| compound | space group | method | remark | energy of mixing from TiO2 and SiO2 in the I41/amd structure [meV/atom] |
|---|---|---|---|---|
| TiSi3O8 | C222, orthorhombic | PET-MAD-S 1.6 (machine-learned potential) | - | 58.10 |
| Ti3SiO8 | C222, orthorhombic | PBEsol | - | 24.29 |
| TiSiO4 | I-4m2, tetragonal | HSE06 | doubtful: it includes the strain energy of another functional's geometry | 51.10 |